Simulation summary

SevenNet-0 (machine-learned potential) run on ScGaN2 (R-3m) finished: formation energy = -0.99 eV atom⁻¹